Simulation summary

Formula, Space group, Case, Functional, Remark, Result
MnPdP, P-62m, spins 120° order, r²SCAN, doubtful, ΔE vs. the calculation with initially parallel spins 37.01 meV per Mn atom
Zn5Te2SSe2, P1, P1 order with 67% unlike pairs, r²SCAN, -, cell parameter a 5.786 angstrom; b lattice parameter 7.086 angstrom; c lattice constant 7.086 angstrom; crystal density 5.295 g/cm^3; average distance from each atom to its closest neighbor 2.440 angstrom
C2N4O4Te3, C2/c, -, r²SCAN+D3(BJ), -, cell volume per atom 18 Å3/atom
Au4Cu3Hg, I4/mmm, -, GGA-PBEsol, doubtful, DOS within ~0.2 eV of E_F 0.337 states/eV per atom